At the r2SCAN+rVV10 level, EtI adsorbed on amorphous SiO2 with 4.1 F per nm² (not dissociated, surface concentration 0.69E14 cm-2) (remark: one small patch, and a learned potential made the glass; the surface is metastable, as it has a lower form) shows an E_def(surface) of 0.01 eV, a distortion energy of the adsorbate, E_dist,ads of 0.00 eV, an adsorbate-surface interaction energy E_int at the adsorbed geometry of -0.48 eV and a dispersion component of the adsorption energy from the nonlocal correlation functional of -0.33 eV.
At the r2SCAN+rVV10 level, SiH₂Cl₂ on fluorinated r-TiO₂(110) with terminal and bridging F densities of 5.2 and 5.2 nm⁻² (not dissociated, surface concentration 0.87E14 cm-2) (remark: the surface is metastable, as it has a lower form; at best metastable, as a reacted form is lower in r2SCAN+rVV10) shows an E_def(surface) of 0.00 eV, a distortion energy of the adsorbate, E_dist,ads of 0.00 eV, an adsorbate-surface interaction energy E_int at the adsorbed geometry of -0.34 eV, a dispersion component of the adsorption energy from the nonlocal correlation functional of -0.24 eV, an adsorption ΔZPE of 0.01 eV and a largest harmonic wavenumber of the adsorbed species of 2287 cm⁻¹.
At the r2SCAN+rVV10 level, BH3 adsorbed on bare C54-TiSi2(001) (coverage 0.64 per nm², intact) (remark: the thin slab distorts; the surface is metastable, as it has a lower form; a bond of the surface opens) shows an E_def(surface) of 0.41 eV, a distortion energy of the adsorbate, E_dist,ads of 1.22 eV, an adsorbate-surface interaction energy E_int at the adsorbed geometry of -3.92 eV, a dispersion component of the adsorption energy from the nonlocal correlation functional of -0.11 eV, an adsorption ΔZPE of 0.08 eV and a largest harmonic wavenumber of the adsorbed species of 2502 cm⁻¹.
At the r2SCAN+rVV10 level, SF4 adsorbed on amorphous Al2O3 with 7.2 OH per nm² (coverage 0.90 per nm², intact) (remark: partly dissociated, with a bond stretched by over 18%; one small patch, and a learned potential made the glass; the surface is metastable, as it has a lower form; at best metastable, as a reacted form is lower in r2SCAN+rVV10) shows an E_def(surface) of 0.94 eV, a distortion energy of the adsorbate, E_dist,ads of 1.02 eV, an adsorbate-surface interaction energy E_int at the adsorbed geometry of -2.90 eV, a dispersion component of the adsorption energy from the nonlocal correlation functional of -0.27 eV, an adsorption ΔZPE of 0.03 eV and a largest harmonic wavenumber of the adsorbed species of 855 cm⁻¹.